DFT results

bare TiN(100), (ethylcyclopentadienyl)(pyrrolyl)ruthenium adsorbed on a full inhibitor layer of bis(dimethylamino)dimethylsilane (bound by SiMe2(NMe2)2 → SiC4H12N* + C2H6N*; 1.1 per nm²), less one molecule per cell,, 1.78 nm² cell by r2SCAN+rVV10 -> shortest N–Ti distance between the molecule and the surface (N in the molecule, Ti in the surface) 2.21 angstrom, shortest Ru–N distance between the molecule and the surface (Ru in the molecule, N in the surface) 2.04 angstrom, height of the precursor's Ru relative to the undisturbed layer's topmost non-H atom -1.0 angstrom, net QTAIM (Bader) charge of the adsorbed species -0.67 e